First-principles data

At the TASK level, interstitial H near the interface of pseudomorphic Si0.5Ge0.5 on Si(001) (4.2 Å into the Si0.5Ge0.5 from interface 1, bonded to 2 Si at charge +1, bonded to 1 Si at charge -1) (remark: one site in one model; one charge is only metastable; the same calculation in HSE06 missed its lab check) shows a transition level above valence band of Si0.5Ge0.5 (0/-1) of -0.02 eV.